Q: What does r²SCAN molecular dynamics give for one impact of a neutral 75 eV Ar atom on bare Mo(110) (incident along the normal, on a line that passes 0.87 Å from Mo at the top and 0.84 Å from Mo 2.1 Å below the top, slab at 0 K, depths below the host's highest atom, negative above it) (remark: one trajectory, not a mean)?
A: The projectile nearest-neighbour distance after 0.7 fs is 4.21 Å, the projectile nearest-neighbour distance after 4.1 fs is 3.58 Å, the projectile nearest-neighbour distance after 7.5 fs is 2.95 Å, the projectile nearest-neighbour distance after 10.9 fs is 2.34 Å, the projectile nearest-neighbour distance after 14.4 fs is 1.76 Å and the projectile nearest-neighbour distance after 18.4 fs is 1.36 Å.

Task: estimate the RPBE on r²SCAN geometries result for the P knock-on in cubic InP (space group F-43m, No. 216) (E_PKA = 14.3 eV, one run, T = 0 K, 144 atoms, CN = 4 (In), initial velocity along [-0.2 -1 -0.57], 29° off the PKA→bonded neighbor vector, impact parameter b = 1.2 Å to In 2.2 Å ahead) (remark: not checked against measurements).
Answer: maximum potential energy along the trajectory relative to the perfect crystal 11.33 eV

Task: estimate the HSE06 result for In on Zn's site next to a vacancy of Zn in wurtzite ZnO (space group P63mc) (in its lowest form at each charge) (remark: not checked against measurements).
Answer: ΔV_rel (q = -1, EF = EV) 5.7 Å³, trace of the relaxation volume tensor for q = -1, EF at the CBM 3.1 Å³, dE_f/dε_∥ ((001) biaxial strain, tension positive, charge state -1, EF = E_VBM) -127 meV/% and strain coefficient of the formation energy for uniaxial stress along [100], tension positive, charge state q = -1, EF = VBM -36 meV/%

Task: estimate the r²SCAN on HSE06 geometries result for the Mg_{Zr}-Ta_{Zr} associate in monoclinic ZrO2 (charge -2, spin 1/2, about C1 symmetry, nucleus: Zr with 7 O at 2.07 to 2.26 Å, 3.47 Å from the atom with the most spin) (remark: not checked against measurements).
Answer: ⁹¹Zr quadrupole coupling constant CQ -20.9 MHz

Task: estimate the r2SCAN result for the Mg_{i} defect in cubic BN (space group F-43m, No. 216) (electrically neutral).
Answer: distance between Mg and its 2nd closest neighboring B atom 1.90 Å, Mg–B stretching force constant for the 2nd nearest B atom 17.1 eV/Å², magnesium–boron separation for the 3rd to 4th closest neighbouring boron atoms 1.94 Å, Mg–B bond-stretching force constant k (3rd–4th closest B atoms) 15.1 eV/Å², magnesium–nitrogen separation for the 4th to 5th closest neighbouring nitrogen atoms 1.98 Å and radial spring constant between magnesium and the 4th to 5th closest nitrogen atoms 7.0 eV/Å²

Task: estimate the DD-PBE0 on HSE06 geometries result for Be on Al's site next to Mg on Al's site in wurtzite AlN (space group P63mc) (charge -1, spin 1/2, about Cs symmetry, nucleus: Al with 4 N at 1.87 to 1.92 Å, 2.79 Å from the atom with the most spin) (remark: the isotropic part lacks core polarization).
Answer: ²⁷Al isotropic hyperfine coupling constant 3.00 MHz and ²⁷Al anisotropic hyperfine constant b (A∥ = a + 2b) 0.36 MHz

Task: estimate the harmonic transition-state theory on r²SCAN+rVV10//rev-vdW-DF2 result for RuCl4* + AlH2* → AlH2Cl* + RuCl3* on RuAl(110) (Al/Ru termination) (remark: the same calculation in rev-vdW-DF2 missed its lab check on barriers; the slab's lower magnetic state isn't used; further bonds break past the saddle).
Answer: log10(kf/s⁻¹) at 200 °C, per site at unit coverages 4.4, log10(kf/s⁻¹) at 300 °C, per site at unit coverages 5.9, log10(kf/s⁻¹) at 400 °C, per site at unit coverages 6.9 and log₁₀(k_−1/s⁻¹), reverse step, per site with θ = 1 for each reacting adsorbate, T = 300 °C -0.5

Q: What does r²SCAN+rVV10 give for a loss peak (mostly the O-H stretch of weakly hydrogen-bonded OH bonded to Si) in the infrared difference spectrum (after less before, reacting groups only, field normal to the surface, 20 cm-1 line width) of the step O-Ru(EtCp)* + N2H4 → O-Ru(NHNH2)* + EtCpH (earlier: Ru(EtCp)(dmpd) binds at O-H and loses dmpd as Hdmpd; dmpd = 2,4-dimethylpentadienyl) on α-cristobalite SiO2(101) surface with 4.9 single silanol groups per nm² (supercell cross-section 1.6 nm²) (remark: not checked against measurements; the product may have lower forms)?
A: The equivalent single-line IR intensity of the bleach (peak-height basis, per cell) is 10 km/mol.

Task: estimate the HSE06 ΔSCF on r²SCAN+rVV10 geometries result for an F atom (bonded to Xe, and to Hf of the surface) of intact adsorbed XeF2 on fluorinated (-111) surface of monoclinic HfO2 with 18.3 F atoms per nm² (surface coverage 0.76 nm⁻²) (remark: not checked against measurements; the surface is metastable, as it has a lower form; a bond of the surface opens).
Answer: F 1s binding energy shift relative to F bonded to Xe in gas-phase XeF2 0.96 eV

Task: estimate the PBEsol result for Ruddlesden-Popper Ba4Hf3O10 ((001) film at 0% biaxial strain, space group I4/mmm, the ideal Ruddlesden-Popper cell's axes a ≤ b) (remark: not checked against measurements; its symmetry isn't settled).
Answer: unit-cell edge length a 4.158 Å, b lattice parameter 4.158 Å, length of lattice vector c 29.940 Å, formula-unit volume 258.77 Å³ and average bond angle at anions shared by neighboring octahedra 179.2 °

Task: estimate the LAK on r²SCAN geometries result for an O atom (neighbours In at 2.03 Å (which has 5 O), In at 2.08 Å (3 O), In at 2.09 Å (5 O); 2.55 Å from the defect) at an O vacancy (charge 0; the missing O was bonded to 3 In; nearest metals In at 1.5 Å, In at 2.2 Å, In at 2.6 Å, In at 3.5 Å and Zn at 3.5 Å) in amorphous multicomponent oxide with In, Ga and Zn cations in a mole ratio of 5:1:6 (remark: such values missed their lab check; a learned potential made the glass; includes a lasting rearrangement of the glass).
Answer: C_Q(¹⁷O) 5.68 MHz and asymmetry ηQ of the quadrupole coupling tensor 0.38

Q: What does PBEsol on rescaled r²SCAN geometries give for one oxygen atom introduced into the amorphous W50Si20N30 structure (averaged over supercells, no ZPE correction) (remark: not checked against measurements; a learned potential made the glass)?
A: The solution energy per atom at the most stable site relative to triplet O2 gas is -3.20 eV.

Task: estimate the RPBE//r²SCAN+rVV10 result for the etch step *Ti + *OH + HI(g) → *Ti-I + H2O(g) (HI turning OH into H2O) on hydroxylated anatase TiO2(001), with 4.7 terminal OH per nm² (1.28 nm^2 surface supercell) (remark: not checked against measurements; a barrierless path may exist; a better way to the gas may need less; a higher saddle may lie on the way; the saddle covers only a later part of the step; the saddle may be that of another motion).
Answer: overall activation energy with desorption included, taken as the largest climb from any state to a later one 1.53 eV

Task: estimate the HSE06 on r²SCAN geometries result for an O atom (bonded to 2 In and 1 Ga; 3.95 Å from the defect) at an O vacancy with one H 2.5 Å away (charge -1; as H on metal; the missing O was bonded to 3 In and 1 Zn; the metals nearest to the vacant site are In at 1.6 Å, In at 1.8 Å, Zn at 2.7 Å, In at 2.7 Å and In at 3.3 Å) in amorphous multicomponent oxide with In, Ga and Zn cations in a mole ratio of 5:1:3 (remark: such values missed their lab check; a learned potential made the glass; metals trap two of the electrons, and in HSE06 such forms are almost never as stable as charge +1).
Answer: C_Q(¹⁷O) 6.03 MHz

Q: What does HSE06 on r²SCAN geometries give for a Zn atom (bonded to 4 O; to 5 O without the defect; 2.55 Å from the defect) at an O vacancy (charge 0; the missing O was bonded to 2 In and 2 Zn; nearest metals In at 1.7 Å, In at 2.0 Å, Zn at 2.1 Å, Zn at 2.5 Å and In at 3.6 Å) in amorphous oxide of In and Zn in the atomic ratio 1:1 (remark: such values missed their lab check; a learned potential made the glass)?
A: The ⁶⁷Zn quadrupolar coupling constant C_Q is 18.8 MHz.

Task: estimate the PBEsol on HSE06 geometries result for an O vacancy (charge 0; 3.9 Å into the amorphous SiO2 from the interface; nearest its centre are Si at 1.3 Å, Si at 1.4 Å and O at 2.2 Å) in a stack of SiO2/4H-SiC(11-20) stack (remark: atoms' shifts narrowly missed their lab check; one small model of the interface).
Answer: defect-induced initial-state Si 2p core-level shift for one atom 1.3 Å from the defect center -0.06 eV, defect-induced initial-state Si 2p core-level shift for one atom 1.4 Å from the defect center 0.04 eV, defect-induced initial-state O 1s core-level shift for one atom 2.2 Å from the defect center 0.21 eV, defect-induced initial-state O 1s core-level shift for one atom 2.3 Å from the defect center 0.06 eV, defect-induced initial-state O 1s core-level shift for one atom 2.4 Å from the defect center -0.04 eV and defect-induced initial-state O 1s core-level shift for one atom 2.5 Å from the defect center -0.02 eV